Computed values

r2SCAN-L run on In1 Ni2 Pd1 [P4/mmm, No. 123] finished: DOS within ~0.2 eV of E_F = 0.836 states/eV per atom, Fermi-surface average of v_F = 2.786 10⁵ m/s, spin polarization near the Fermi level = -63.45 %, largest atomic spin magnetic moment = 0.353 Bohr magnetons